Calculated properties

PBEsol ΔSCF on r²SCAN+rVV10 geometries run on clean p(2×2)-reconstructed Si₀.₅Ge₀.₅(100) surface with asymmetric dimers, F atom (bonded to Si of the surface) of reacted SiF4 (split into F3Si (on Ge) and F (on Si)), θ = 0.82 nm⁻² (remark: not checked against measurements; one random arrangement of the alloy; other products may be lower) finished: ΔBE(F 1s) vs. F bonded to Si in SiF₄(g) = -4.22 eV
r²SCAN ΔSCF on r²SCAN+rVV10 geometries run on fluorinated monoclinic HfO₂(001) surface with 7.6 bridging F atoms per nm², F atom (bonded to Hf of the surface; F-surface Hf 1.90 Å) of reacted NF3 (split into NO (with O from the slab, with no bond to the surface) and 3 × F (on Hf)), θ = 0.95 nm⁻² (remark: not checked against measurements; one of several forms of this termination; the surface is metastable, as it has a lower form; other products may be lower) finished: ΔBE(F 1s) vs. F bonded to N in NF₃(g) = -5.07 eV, initial-state component of the F 1s binding energy shift with respect to F bound to N in gaseous NF₃ = -3.31 eV, core-hole screening part of the F 1s CLS relative to F bonded to N in an isolated NF₃ molecule = -1.76 eV
HSE06 ΔSCF on r²SCAN+rVV10 geometries run on bare β-Si3N4(0001), F atom (bonded to C; one of 6 alike) of intact adsorbed hexafluoroacetylacetone (enol), coverage 0.67 per nm² (remark: not checked against measurements; the surface is metastable, as it has a lower form; at best metastable, as a reacted form is lower) finished: core-level F 1s binding-energy shift relative to F bonded to C in gaseous Hhfac, a mean over 6 such atoms = -1.03 eV
r²SCAN ΔSCF on r²SCAN+rVV10 geometries run on α-cristobalite SiO2(101) with 4.9 single silanols per nm², F atom (in a molecule with no bond to the surface; bonded to Br; accepting 2 H bonds from O; one of 2 alike) of intact adsorbed BrF3, coverage 0.61 per nm² (remark: not checked against measurements) finished: F 1s core-electron binding-energy shift relative to molecular BrF₃ in the gas phase, F bound to Br at 1.83 Å = -1.20 eV, initial-state part of the F 1s shift (relative to F bonded to Br in gaseous BrF3, F-Br 1.83 Å) = -0.18 eV, final-state (screening) part of the F 1s shift (relative to F bonded to Br in gaseous BrF3, F-Br 1.83 Å) = -1.02 eV
r²SCAN ΔSCF run on hexagonal La₂O₃, Zr-F pair (Zr_La–F_O), charge +2, on the O site with 6 La at 2.73 Å, atom: F with 5 La at 2.65 to 2.89 Å, 6 O at 2.96 to 3.18 Å and 1 Zr at 3.19 Å, part of the defect (remark: such values missed their lab check, which had only other elements) finished: ΔEB(F 1s) relative to F_O (q = +1) = -0.13 eV, initial-state term of ΔEB(F 1s) (reference: F on the O site, defect charge +1) = -0.12 eV, F 1s XPS shift due to final-state effects (referenced to fluorine substituting for oxygen in the +1 charge state) = -0.01 eV
r²SCAN ΔSCF on r²SCAN+rVV10 geometries run on (111) facet of In₂O₃ in the bixbyite structure, hydroxylated to 3.4 bridging OH per nm², F atom (in F5W; bonded to W, and to In of the surface; one of 2 alike) of the adsorbed product of the step O-H* + WF6 → O-WF5* + HF, θ = 0.56 nm⁻² (remark: not checked against measurements; the product may have lower forms) finished: ΔBE(F 1s) vs. F bonded to W in WF₆(g) = -2.98 eV, initial-state component of the F 1s binding energy shift with respect to F bound to W in gaseous WF₆ = -1.70 eV, core-hole screening part of the F 1s CLS relative to F bonded to W in an isolated WF₆ molecule = -1.28 eV
HSE06 ΔSCF on r²SCAN+rVV10 geometries run on AlN(101̄0) with coadsorbed OH and H, one on each first-layer Al and N atom, respectively, F atom (bonded to W, and to Al of the surface; accepting an H bond from N) of intact adsorbed WF6, θ = 1.08 nm⁻² (remark: not checked against measurements; the surface is metastable, as it has a lower form; partly dissociated, with a bond stretched by over 18%; at best metastable, as a reacted form is lower; a bond of the surface opens) finished: ΔBE(F 1s) vs. F bonded to W in WF₆(g) = -2.57 eV
r²SCAN ΔSCF on r²SCAN+rVV10 geometries run on F/a-Al₂O₃ at 7.2 F atoms nm⁻², F atom (bonded to C; one of 2 alike) of intact adsorbed CF2, θ = 0.90 nm⁻² (remark: not checked against measurements; one small patch, and a learned potential made the glass; the surface is metastable, as it has a lower form; at best metastable, as a reacted form is lower; less sure, as electrons probably drifted into a level that the hole pulls down) finished: ΔBE(F 1s) vs. F bonded to C in CF₂(g) = 0.79 eV, core-hole screening part of the F 1s CLS relative to F bonded to C in an isolated CF₂ molecule = -1.66 eV
r²SCAN ΔSCF on r²SCAN+rVV10 geometries run on silicon (100) surface in the 2×1 reconstruction with one chlorine atom bonded to each dimer atom, F atom (bonded to Si of the surface; 1.4 Å below the adsorbate-free surface's top heavy atom) of reacted SF4 (split into F2S (with no bond to the surface) and 2 × F (on Si)), θ = 0.85 nm⁻² (remark: not checked against measurements; other products may be lower) finished: F 1s core-electron binding-energy shift relative to molecular SF₄ in the gas phase, F bound to S, mean over 4 atoms = -2.37 eV, F 1s CLS, initial-state component, relative to F bonded to S in SF₄(g), 4-atom mean = -0.10 eV, final-state (screening) contribution to the F 1s binding-energy shift relative to F bonded to S in gaseous SF₄, averaged over 4 such atoms = -2.27 eV
RPBE ΔSCF on r²SCAN+rVV10 geometries run on Ru(0001) surface with a 1/4 ML p(2×2) oxygen adlayer in hcp hollow sites, F atom (bonded to C, and to Ru of the surface) of intact adsorbed CH2F2, θ = 0.99 nm⁻² (remark: not checked against measurements) finished: ΔBE(F 1s) vs. F bonded to C in CH₂F₂(g) (adsorbate-free surface work function Φ added) = -1.83 eV
PBEsol ΔSCF on r²SCAN+rVV10 geometries run on bare wurtzite ZnO(101̄0) surface, F atom (bonded to 3 Zn of the surface) of the adsorbed product of the step WF5* → WF4* + F* (earlier: WF6 dissociates at its bond to F), θ = 0.75 nm⁻² (remark: not checked against measurements; the product may have lower forms) finished: ΔBE(F 1s) vs. F bonded to W in WF₆(g) = -3.21 eV
r²SCAN ΔSCF on r²SCAN+rVV10 geometries run on ZrO₂(1̄11) (monoclinic, clean surface), F atom (in F3S; bonded to S, and to Zr of the surface; F-S 1.81 Å, F-surface Zr 2.29 Å) of reacted SF4 (split into F3S (on O and Zr) and F (on Zr)), θ = 0.75 nm⁻² (remark: not checked against measurements; other products may be lower) finished: F 1s core-electron binding-energy shift relative to molecular SF₄ in the gas phase, F bound to S, mean over 4 atoms = -3.04 eV, F 1s CLS, initial-state component, relative to F bonded to S in SF₄(g), 4-atom mean = -0.81 eV, final-state (screening) contribution to the F 1s binding-energy shift relative to F bonded to S in gaseous SF₄, averaged over 4 such atoms = -2.23 eV
HSE06 ΔSCF on r²SCAN+rVV10 geometries run on zinc-blende ZnS(110) surface with one H₂S for every top-layer Zn, a third of them dissociated into SH and H, F atom (in F5W; bonded to W; F-W 1.86 Å; one of 4 alike) of the adsorbed product of the step S-H* + WF6 → S-WF5* + HF, θ = 0.82 nm⁻² (remark: not checked against measurements; the surface is metastable, as it has a lower form; the product may have lower forms; less sure, as electrons probably drifted into a level that the hole pulls down) finished: ΔBE(F 1s) vs. F bonded to W in WF₆(g) = -3.41 eV